Calculated properties

HSE06-D3(BJ)//r2SCAN+rVV10 gives the reaction O-[C8H11O2Si]* + HfCp(NMe2)3 → O-Hf(C5H5)(NMe2)2* + [C8H11O2Si]NMe2* (HfCp(NMe2)3 = (cyclopentadienyl)tris(dimethylamido)hafnium) at a full inhibitor layer of trimethoxy(phenyl)silane (bound by SiPh(OMe)3 + H* → SiC8H11O2* + CH4O; 2.5 per nm²), less one molecule per cell, on a-HfO2 with a surface OH coverage of 6.7 per nm² (supercell area of 1.19 nm²) (remark: not checked against measurements; a spectator ligand has slipped on or left its metal; one patch of a glass that a learned potential made; other bonds change too; the reference layer relaxed to a lower form) a ΔE_rxn (separated reactants → adsorbed products) of 0.82 eV.
ωB97M-V//r2SCAN+rVV10 predicts that the reaction Ru(EtCp)2 → RuC14H17* + H* (Ru(EtCp)2 = bis(ethylcyclopentadienyl)ruthenium) at a full inhibitor layer of (dimethylamino)trimethylsilane (bound by SiMe3(NMe2) → SiC3H9* + C2H6N*; 0.7 per nm²) on dried a-SiO2 with strained, exposed Si sites and 1.4 free OH/nm² (supercell area of 1.45 nm²) (remark: not checked against measurements; one patch of a glass that a learned potential made; the slab has a lower form) has a ΔE_rxn (separated reactants → adsorbed products) of -0.30 eV.